Compound & Case & Method & Remark & Result \\
\hline
free-standing (010) slab of monoclinic (P21/c) Hf$_{0.5}$Zr$_{0.5}$O$_2$ with 6 cation layers & Hf/Zr alternating plane by plane, ε$_{xx}$ = ε$_{yy}$ = +3%, unpassivated & one-shot HSE06 on r2SCAN+rVV10 orbitals and geometries & not checked against measurements & surface energy (mean of both faces, relative to the equally strained crystal) 1.68 J/m²; excess energy over the strain-free bulk monoclinic polymorph (P21/c) 533.8 meV per cation; energy of the corresponding bulk at the same strain with respect to unstrained monoclinic (P21/c) bulk 42.0 meV per cation \\
free-standing (001) slab of monoclinic (P21/c) ZrO$_2$ with 6 cation layers & 2 HF(ads) per side per cell, cell area 27 Å² & PBEsol on r2SCAN+rVV10 geometries & not checked against measurements & surface energy (mean of both faces, relative to the crystal and free HF at 0 K) -0.66 J/m²; energy above the monoclinic bulk (space group P21/c), with HF referenced to the free molecule at 0 K -183.7 meV per cation; E$_{ads}$ per HF on the clean slab (negative if exothermic) -1.847 eV \\
T-phase (P42/nmc) HfO$_2$ (110) film with 6 layers of metal ions and vacuum on both sides & indexed with a = 3.6 Å, b = 3.6 Å, c = 5.2 Å, 2 × (O → NH) per 26 Å² on each surface & HSE06 on r2SCAN+rVV10 geometries & not checked against measurements; it may have no barrier to the lower form; only metastable & surface energy (mean of both faces, relative to the crystal and free NH3 and H2O at 0 K) 3.02 J/m²; excess energy over the bulk monoclinic (P21/c) polymorph and free NH$_3$ and H$_2$O molecules at 0 K 972.2 meV per cation \\